Calculated properties

* a single Cu adatom on two layers of pseudomorphic Ru on Pt(111): r²SCAN+rVV10 (remark: not checked against measurements; the added element's arrangement is assumed) activation energy for adatom hopping along the easiest direction 0.130 eV
* HCl attack on a Ti(OH)<sub>2</sub>F-OTi(OH)<sub>3</sub> cluster representing TiO<sub>2</sub> with Ti–O bond rupture in aqueous medium, with 3 extra waters treated explicitly, 1 mol L⁻¹ preassembled etchant, metal first coordinates the incoming group: ωB97M-V/C-PCM//B3LYP-D4 (remark: this method missed its lab check; a lower path may exist; the metal has fewer neighbors than in many solids, so may react far more easily than its film; the metal may hold too few waters; ωB97M-V's barriers on metals are below measured ones; forms with a further bridge, which can be much lower, were left out) activation free energy at 25 °C (largest rise from the reactants or any earlier minimum) 58.0 kJ/mol, log10 of the per-bond transition state theory rate in s⁻¹ at 25 °C with 1 M preformed etchant complex 2.6
* transition state of the gas-phase abstraction Rh(EtCp)(chd) + CH3 → Rh(cyclo[C(CH2CH2)CHCHCHCH])(chd) + CH4, doublet path; chd: 1,3-cyclohexadiene: ωB97X-D3(BJ) C···H separation in the bond undergoing cleavage 1.33 angstrom, Mayer bond order (MBO) of the C–H bond being broken 0.53, length of the forming C–H bond 1.37 angstrom, Mayer bond order of the forming C-H bond 0.53
* ordered GeSe<sub>0.25</sub>S<sub>0.75</sub> (P-1), substitutional Cu on the Ge site (Cu<sub>Ge</sub>), ordered alloy, host site 2i (neighbors: 2 × S, 1 × Se, ⟨d⟩ = 2.48 Å): hybrid DFT (HSE06) shortest Cu–S separation, defect charge 0 2.21 angstrom, magnitude of the Cu displacement from its lattice site for defect charge 0 0.77 angstrom, shortest Cu–S separation, defect charge -1 2.24 angstrom, magnitude of the Cu displacement from its lattice site for defect charge -1 0.85 angstrom, shortest Cu–S separation, defect charge -3 2.41 angstrom, magnitude of the Cu displacement from its lattice site for defect charge -3 0.13 angstrom
* α-quartz silica (P3<sub>2</sub>21), Li interstitial adjacent to substitutional N on the O site (Li<sub>i</sub>–N<sub>O</sub>), total magnetic moment 1 μB for q = -1 and 0 μB for q = -2, metastable configuration at q = -1: hybrid DFT (HSE06) (remark: one charge is never the lowest (negative U); the pair isn't bound at some charges; one vibration describes it poorly; such values missed their lab check) Huang–Rhys factor in charge state -1, starting from the geometry of charge state -2 34, effective phonon frequency ħΩ for charge state -1 in the -1/-2 configuration coordinate diagram 63 meV, effective phonon frequency ħΩ for charge state -2 in the -1/-2 configuration coordinate diagram 38 meV, photoluminescence linewidth at 0 K for recombination of a valence-band hole with the defect in charge state -2 0.60 eV
* zinc blende GaN with Li on 4.17% of the cation sites and Hf on 8.33% of the cation sites, stress-free, one quasi-random Ga42Hf4Li2N48 cell: DFT (r2SCAN) (remark: not checked against measurements) a 4.541 angstrom
* surface reaction Al(N(CH<sub>3</sub>)<sub>2</sub>)3(ads) + CoCl<sub>2</sub>(ads) → Al(N(CH<sub>3</sub>)<sub>2</sub>)3Cl(ads) + CoCl(ads) on Al/Co-terminated CoAl(110): rev-vdW-DF2 (remark: the program warned about an electronic state; the barrier may be far too high, as the path may not begin at the reactant's lowest pose) r(Co···Cl) of the scissile bond in the transition structure 2.69 angstrom, ν<sub>imag</sub> of the transition state (magnitude, slab frozen) 72 cm^-1, zero-point vibrational energy correction to the forward reaction barrier 0.03 eV
* fluorinated ZnO(10-10) surface of wurtzite, 11.9 F per nm², surface O atom (bonded to 4 Zn; 1.7 Å below the adsorbate-free surface's top heavy atom) beside reacted HBr (split into Br (on Zn) and H (on O)), surface coverage 0.75 nm⁻²: HSE06 ΔSCF on r²SCAN+rVV10 geometries (remark: its lab check passed, but had no case like this; the surface is metastable, as it has a lower form; other products may be lower) binding energy E<sub>b</sub> of the oxygen 1s level with respect to the vacuum level of the surface without adsorbates (calibrated to one measured line) 536.94 eV, O 1s core-level shift with respect to the substrate line -0.31 eV
* baddeleyite (zirconia), substitutional Sr on the Zr site adjacent to substitutional Si on the Zr site (Sr<sub>Zr</sub>–Si<sub>Zr</sub>), charge -2, atom: O with 1 Si at 1.61 Å, 1 Zr at 2.22 Å and 1 Sr at 2.43 Å, 1.6 Å from the defect: HSE06 ΔSCF on r²SCAN geometries (remark: such values missed their lab check) O 1s core-level shift relative to the same site in the perfect crystal 0.11 eV, O 1s BE shift referenced to the mean over O sites in the pristine host -0.14 eV
* reaction Hf(CH3)2Cp2* → Hf(CH3)Cp2* + CH3* on Si-terminated HfSi(210) (axes b < c < a): optB88-vdW//rev-vdW-DF2 (remark: the same calculation in rev-vdW-DF2 missed its lab check; the barrier may be too low, as DFT didn't follow the whole path) forward barrier E<sub>a</sub>,fwd, referenced to the adsorbed reactant 0.75 eV, transition-state energy relative to the gas-phase reactant -0.62 eV
* pristine TiN(100) after an uptake of 8.4 Cl atoms nm⁻², recoil ejection of TiCl from the surface, entire TiCl fragment knocked perpendicularly away from the surface, initially held by 5 Ti–N bonds with its Ti atom 2.21 Å lower than the highest atom, lateral cell area 0.71 nm², 0 K: r²SCAN molecular dynamics (remark: not checked against measurements) estimated residual outward kinetic energy of TiCl after escape, for a recoil energy of 10.87 eV 0.55 eV, estimated residual outward kinetic energy of TiCl after escape, for a recoil energy of 11.36 eV 1.54 eV
* H-saturated Ge(111) (one H bonded to each top Ge atom) after 1.6 HF per nm² have been adsorbed, reaction HF(g) → HF(surface, split or whole), periodic surface cell, 1.25 nm² in area: rev-vdW-DF2//r²SCAN+rVV10 (remark: r2SCAN+rVV10 missed its lab check on metals; a rebuilt layer, which a real surface needn't reach) mean reaction energy between zero coverage and this coverage -0.10 eV, average reaction energy from 0.8 per nm² to this coverage -0.46 eV
* perovskite BaZrO3 with 1 Zn for Zr and 1 O vacancy in 8 formula units, lowest arrangement found, stress-free, space group Cm, pseudocubic axes a ≤ b ≤ c, single domain at 0 K and fixed strain: DFT-PBEsol (remark: the same calculation in r2SCAN+rVV10 missed its lab check; the cell is polar, so this may be a frozen ferroelectric's response) ⟨ε<sub>s</sub>⟩ 45.2, ε<sub>s</sub> along a 42.9, static dielectric constant along b 42.9, ε<sub>c</sub>(0) 49.8
* clean In<sub>0.5</sub>Ga<sub>0.5</sub>As(110) slab, O atom (bonded to Mo, and to Ga of the surface) of intact adsorbed MoO2Cl2, surface coverage 0.69 nm⁻²: r²SCAN ΔSCF on r²SCAN+rVV10 geometries (remark: not checked against measurements; the alloy is an ordered stand-in) O 1s binding-energy shift excluding final-state relaxation, relative to O bound to Mo in gaseous MoO<sub>2</sub>Cl<sub>2</sub> -0.05 eV
* clean Si(001)-2×1, with its top layer of Ge, neutral N atom on Si's site, 2.36 nm² cell: HSE06-D3(BJ)//r²SCAN+rVV10 (remark: r2SCAN+rVV10 missed its lab check; includes a rearrangement of the surface; its electronic state is in doubt) segregation energy from the ninth to the second atomic layer, negative if favourable -0.98 eV, energy of the atom in the third layer under a dimer row relative to the ninth layer -1.10 eV
* a single Mo adatom at a B step (with a triangular microfacet) of Ti(0001): RPBE (remark: the same calculation in r2SCAN+rVV10 missed its lab check on barriers; the adatom is metastable, as it's lower once it enters or rearranges the surface; it may sink or react before it hops) hopping activation energy on the upper side of the step, on the terrace 0.139 eV, E<sub>d</sub> for hopping along the lower side of the step edge 0.215 eV, downhill exchange barrier at the step, from the upper edge 0.037 eV, additional step-edge barrier for exchange descent, taken as descent saddle energy minus terrace saddle energy -0.882 eV
* alpha-quartz germanium dioxide (P3<sub>1</sub>21), H interstitial adjacent to substitutional Al on the Ge site (H<sub>i</sub>–Al<sub>Ge</sub>), charge 0, C1 symmetry, local vibrational mode: the 4th highest of 6, in a phonon gap: DFT (r2SCAN) normalised kinetic energy distribution (KED) weight of the Ge atom contributing less to the mode out of 2 nearby 0.02
* near-interface Si vacancy at SiO<sub>2</sub> on Si(001) (model 3), 7.6 Å into Si from interface 1, 4-fold Si-coordinated site: hybrid DFT (HSE06) (remark: one site in one model; this method missed its lab check) thermodynamic transition level ε(+1/0) relative to the Si valence band maximum 0.14 eV, separation of the Si conduction-band bottom from the +1/0 charge-state transition level, E<sub>CBM</sub> − ε 0.98 eV, Fermi level above the amorphous SiO<sub>2</sub> VBM at which charge states +1 and 0 have equal formation energy 3.55 eV, CTL (+1/0) depth below the a-SiO<sub>2</sub> CBM 3.92 eV, thermodynamic transition level ε(0/-1) relative to the Si valence band maximum 0.67 eV, separation of the Si conduction-band bottom from the 0/-1 charge-state transition level, E<sub>CBM</sub> − ε 0.46 eV
* the reaction CH2CCHCCH* → CH2CCHCC* + H* on Al-terminated NiAl(100): rev-vdW-DF2 r(C···H) of the scissile bond in the transition structure 1.67 angstrom, ν<sub>imag</sub> of the transition state (magnitude, slab frozen) 796 cm^-1, net atomic Bader charges summed over the adsorbate in the transition state -3.24 e, zero-point vibrational energy correction to the forward reaction barrier -0.17 eV
* sinoite (disilicon dinitride oxide), substitutional F on the O site adjacent to substitutional B on the Si site (F<sub>O</sub>–B<sub>Si</sub>), charge -1, spin 1/2, about C1 symmetry, nucleus: N with 3 Si at 1.70 to 1.80 Å, 1.8 Å from the atom with the most spin: hybrid DFT (HSE06) (remark: this charge is never the stable one) ¹⁴N A-tensor eigenvalue of smallest magnitude 5.40 MHz, ¹⁴N A-tensor eigenvalue of intermediate magnitude 5.48 MHz, ¹⁴N HFC tensor principal value of greatest magnitude 7.62 MHz, core spin-polarisation contribution to the ¹⁴N Fermi contact term -0.40 MHz
* ordered Hf<sub>0.5</sub>Zr<sub>0.5</sub>O<sub>2</sub> (Pc), substitutional Y on the Zr site adjacent to substitutional F on the O site (Y<sub>Zr</sub>–F<sub>O</sub>), polar orthorhombic phase, Hf and Zr in alternate (001) planes, charge -1, spin 1/2, on the O site with 1 Hf and 2 Zr at a mean 2.11 Å, about C1 symmetry, nucleus: Hf with 7 O at 2.06 to 2.23 Å, 3.39 Å from the atom with the most spin: hybrid DFT (HSE06) (remark: hardly checked against measurements for such a metal; this charge is never the stable one; the isotropic part lacks core polarization) ¹⁷⁷Hf HFC principal value A<sub>ii</sub> (lowest in magnitude) 24.1 MHz, intermediate-magnitude principal value of the ¹⁷⁷Hf hyperfine tensor 26.3 MHz, ¹⁷⁷Hf principal hyperfine coupling constant (largest in magnitude) 26.7 MHz
* gas-phase abstraction Mo((CH3)3CN)2Cl2 + SiCl3 → Mo((CH3)3CN)2Cl + SiCl4: ωB97M-V//ωB97X-D3(BJ) (remark: this method missed its lab check on transition metals' reaction enthalpies) 298 K reaction enthalpy -63.6 kJ/mol, Gibbs free energy of reaction at 100 °C and 1 bar -61.7 kJ/mol, Gibbs free energy of reaction at 200 °C and 1 bar -61.4 kJ/mol, Gibbs free energy of reaction at 300 °C and 1 bar -61.2 kJ/mol, Gibbs free energy of reaction at 400 °C and 1 bar -60.9 kJ/mol
* interstitial Si near the interface of Si4O5N2 on Si(001), 1.6 Å into the Si from interface 1, bonded to 1 N + 1 O + 1 Si at charge +2, bonded to 2 Si at charge -1: hybrid DFT (HSE06) (remark: one site in one model; one charge is only metastable; the defect moves or rebonds away from this site; its depth differs with its charge; this method missed its lab check; includes rebonding) ΔQ = (Σ m<sub>i</sub> ΔR_i²)^½ between charge states +2 and 0 21.7 amu^½ Å
* wurtzite beryllium oxide (P6<sub>3</sub>mc), missing Be atom adjacent to substitutional F on the O site (v<sub>Be</sub>–F<sub>O</sub>), most stable geometry for each charge state: hybrid DFT (HSE06) (remark: the spin is unsure; not checked against measurements) defect relaxation volume in charge state +1 at E<sub>F</sub> = E<sub>VBM</sub> 2.8 Å³, relaxation volume in charge state +1 with the Fermi level at the conduction band minimum 10.8 Å³, sensitivity of the defect formation energy to biaxial tensile strain in the (001) plane, charge state +1, electron chemical potential at the VBM -19 meV/%, strain derivative of the defect formation energy for uniaxial stress along [100] (tensile strain positive), charge state +1, E<sub>F</sub> at the VBM, minimum over defect orientations -17 meV/%, max ∂E<sub>form</sub>/∂ε for [100] uniaxial stress, tension positive, maximum taken over orientations, charge state q = +1, ε<sub>F</sub> = VBM 13 meV/%
* bulk Cu2O (Pn-3m), etch reaction 1/2 Cu2O(s) + HCl(g) + 2 CO(g) → CuCl(CO)2(g) + 0.5 H2O(g): rev-vdW-DF2//r²SCAN+rVV10 (remark: only r2SCAN+rVV10 has a lab check's verdict) ΔE<sub>rxn</sub> per atom removed (overall reaction) -0.96 eV
* Pt monomer at an A step (square microfacet) on Zr(0001): transition-state theory on PBEsol (remark: the same calculation in r2SCAN+rVV10 missed its lab check on barriers) hopping rate per path for step descent at 25 °C 8.9e-11 s⁻¹, hopping rate per path for step descent at 100 °C 2.8e-06 s⁻¹, hopping rate per path for step descent at 250 °C 0.37 s⁻¹, hopping rate per path for step descent at 400 °C 250 s⁻¹
* amorphous InGaZnO_x (In/Ga/Zn molar ratio 1/1/4), O atom (bonded to 1 In, 1 Ga and 1 Zn; 3.35 Å from the defect) at an O vacancy (charge 0; the missing O was bonded to 1 In, 1 Ga and 2 Zn; nearest metals Ga at 1.6 Å, Zn at 1.7 Å, In at 2.1 Å, Zn at 2.6 Å and Ga at 3.3 Å): HSE06 on r²SCAN geometries (remark: such values missed their lab check; a learned potential made the glass) ¹⁷O quadrupolar coupling constant C_Q 5.10 MHz
* alpha-gallium oxide, substitutional Mn on the Ga site (Mn<sub>Ga</sub>), orientation-averaged, defect charge +1, spin moment 3 μ<sub>B</sub>, concentration 1·10²⁰ cm⁻³, neglecting scattering by free electrons and holes: HSE06 (partly with r²SCAN force constants) + T-matrix and Boltzmann transport (remark: the same calculation in r2SCAN missed its lab check on dopants that give free carriers; the defect's scattering is probably a little low; leaves out scattering by the defect's spin or reorientation) lattice contribution to the thermal conductivity at 200 K 23.5 W/m-K, lattice contribution to the thermal conductivity at 400 K 10.3 W/m-K, lattice contribution to the thermal conductivity at 600 K 6.78 W/m-K
* V_O near the GeO<sub>2</sub>/Ge(001) interface, 5.1 Å into the amorphous GeO2 from interface 2, total charge 0, reaction: Ge-Ge + a free H atom → Ge• + H-Ge, or a bridge of H: r²SCAN+rVV10 (remark: one path at one site in one model; the start was held apart, and is no minimum; may include a change elsewhere in the stack; not checked against measurements) ΔE<sub>IS</sub> vs. the neutral site and an isolated H atom -0.20 eV
* h-boron nitride (P6<sub>3</sub>/mmc), substitutional C on the B site (C<sub>B</sub>), at the measured lattice, charge -1, atom: C with 3 N at 1.49 Å, part of the defect: PBEsol ΔSCF on r²SCAN geometries (remark: such values missed their lab check) C 1s core-level shift with respect to C_N in the -1 charge state 3.96 eV
* interstitial H in amorphous In-W-Zn oxide (In:W:Zn = 3:1:2), 155-atom sample no. 2, Fermi level at the conduction band minimum, against ½H2: DFT (r2SCAN) (remark: a learned potential made the glass; not checked against measurements; includes a lasting rearrangement of the glass) minimum E<sub>form</sub> over sites (q = -1, hydroxyl next to 2 trapped electrons) -0.66 eV
* clean Ru(0001), band of the skeletal bend at N bonded to two C and two Ru (mixed with the rock of CH3 bonded to N; the higher in wavenumber of 2 such; one mode per cell) at the reacting site before the step SiMe3* → SiMe2* + Me* (earlier: SiMe3(NMe2) dissociates at its bond to NMe2), computational cell 1.0 nm² in area: DFT-PBEsol (remark: such values missed their lab check in r2SCAN+rVV10) harmonic normal-mode frequency 497 cm^-1